We ran rVV10 on Ta substituting for Pb in PbO (space group P4/nmm) (5% Ta) and found that its a-axis lattice constant is 4.093 Å, its cell parameter along the c axis is 4.870 Å, its ⟨d⟩ from the doped site to its 4 NNs is 1.968 Å and its lattice volume change on a per-atom basis is -1.825 %.

We ran HSE on AlPt₂Ti (space group P4/mmm, No. 123) and found that its computed bandgap energy is 0.00 eV.

We ran TASK on SrCO₃ (space group P2₁/m, No. 11) and found that its direction-averaged hole mass mh (harmonic mean) is 2.180 mₑ.

We ran r²SCAN on bromine substituting for sulfur (Br_S) in spinel FeLu₂S₄ (1 in 16) and found that its total magnetization of the cell is 15.01 μB.

When a neutral H interstitial in MgRhCu2 (space group P4/mmm) (32-atom cell) is calculated with HSE, the density of states within about 0.4 eV of the Fermi energy is 0.293 states/eV per atom.

We ran r²SCAN on Ba2SrSTeSe (space group Pm) and found that its E_form is -2.26 eV per atom.

We ran r²SCAN+SOC on a (001)-oriented Ti₂Ge surface (space group I4/mmm, No. 139) (21.4 Å film) and found that its density of states within about 0.2 eV of the Fermi energy is 1.035 states/eV per atom.

We ran GGA-PBEsol on neutral hydrogen in an interstitial position (Hᵢ) in In₈Ag₄Sr (space group C2/m, No. 12) (26-atom cell, from the pure elements) and found that its formation enthalpy is 0.61 eV.